Crystal & Space group & System & Method & Remark & Isotropic component of the ¹⁷⁷Hf hyperfine tensor [MHz] & ¹⁷⁷Hf anisotropic hyperfine parameter b (A∥ = a + 2b) [MHz] \\
\hline
baddeleyite-type HfO2 & - & Zr incorporated on the Hf sublattice next to F incorporated on the O sublattice (Zr_Hf–F_O), charge 0, spin 1/2, on the O site with 3 Hf at a mean 2.08 Å, about C1 symmetry, nucleus: Hf with 7 O at 2.05 to 2.28 Å, 3.57 Å from the atom with the most spin & PBEsol on HSE06 geometries & hardly checked against measurements for such a metal; the isotropic part lacks core polarization & 5.62 & 0.43 \\
HfO4Zr & No. 7 & La incorporated on the Zr sublattice next to La incorporated on the Hf sublattice (La_Zr–La_Hf), polar orthorhombic phase, Hf and Zr in alternate (001) planes, charge -1, spin 1/2, about C1 symmetry, nucleus: Hf with 7 O at 2.11 to 2.15 Å, 2.14 Å from the atom with the most spin & DD-PBE0 on HSE06 geometries & this charge is never the stable one; the defect's images may have set the spin's place; the isotropic part lacks core polarization & -14.9 & -0.45 \\